At the LDA level, BaZrO3 perovskite with 2 Al on Zr sites and 1 oxygen vacancy per 8 f.u. (lowest arrangement found, stress-free, space group Amm2, pseudocubic axes a ≤ b ≤ c, single domain at 0 K and fixed strain) (remark: the same calculation in r2SCAN+rVV10 missed its lab check) shows a smallest principal static dielectric constant εs,min of 32.5, an intermediate principal component of the diagonalized static dielectric tensor of 34.1 and a largest principal static dielectric constant of 48.6.

At the r²SCAN+rVV10 with PBEsol's Born charges and ε∞ level, rutile-structured TiO2 with Ti-site co-substitution of 3 V and 1 Li per 16-f.u. supercell (lowest arrangement found, stress-free, space group P1, the ideal rutile cell's axes a ≤ b, single domain at 0 K and fixed strain) (remark: this method missed its lab check; functionals disagree on whether it's polar; the cell is polar, so this may be a frozen ferroelectric's response; undoped rutile TiO2 comes out much too soft) shows a smallest principal static dielectric constant εs,min of 105, an intermediate principal component of the diagonalized static dielectric tensor of 179 and a largest principal static dielectric constant of 700.

According to r²SCAN+rVV10 with PBEsol's Born charges and ε∞, a (110) rs-MgO/rs-ZnO SL (2 and 1 cation planes in turn, stress-free, space group Immm, pseudocubic axes a ≤ b, single domain at 0 K and fixed strain) (remark: not checked against measurements; r2SCAN+rVV10 misses the rise in permittivity seen in real (Be,Mg)O films) has a smallest principal static dielectric constant εs,min of 12.2, an intermediate principal component of the diagonalized static dielectric tensor of 12.4 and a largest principal static dielectric constant of 13.2.

According to PBEsol, rutile-phase TiO2 containing 1 Pb in place of Ti and 2 F in place of O per 16 formula units (lowest arrangement found, stress-free, space group C2, the ideal rutile cell's axes a ≤ b, single domain at 0 K and fixed strain) (remark: the same calculation in r2SCAN+rVV10 missed its lab check; the rutile cell can't hold a distortion that may lower it; a very soft mode makes the permittivity uncertain along one axis; the cell is polar, so this may be a frozen ferroelectric's response; the gap is narrow, which makes responses unsure; undoped rutile TiO2 comes out much too soft) has a smallest principal static dielectric constant εs,min of 60.7, an intermediate principal component of the diagonalized static dielectric tensor of 263 and a largest principal static dielectric constant of 364.

According to LDA, PbTiO3 (perovskite) ((111) film at +2% biaxial strain, space group Cm, pseudocubic axes a ≤ b ≤ c, single domain at 0 K and fixed strain) (remark: the same calculation in r2SCAN+rVV10 missed its lab check; the cell is polar, so this may be a frozen ferroelectric's response) has a smallest principal static dielectric constant εs,min of 31.8, an intermediate principal component of the diagonalized static dielectric tensor of 191 and a largest principal static dielectric constant of 405.

At the LDA level, perovskite (BaTiO3)_8 containing 1 Ba-site Sr and 1 Ti-site Zr (one quasi-random cell, stress-free, space group R3m, pseudocubic axes a ≤ b ≤ c, single domain at 0 K and fixed strain) (remark: the same calculation in r2SCAN+rVV10 missed its lab check; the cell is polar, so this may be a frozen ferroelectric's response) shows a smallest principal static dielectric constant εs,min of 42.8, an intermediate principal component of the diagonalized static dielectric tensor of 68.6 and a largest principal static dielectric constant of 68.6.